Computed values

We ran r2SCAN with spin-orbit coupling on SbS (P-3m1) (temperature: 300, doping: 20) and found that its inertial (conductivity) effective mass at 300 K with 10²⁰ electrons/cm³ is 0.27 m₀ and its conductivity effective mass at a hole concentration of 10²⁰ cm⁻³ and 300 K is 0.76 m₀.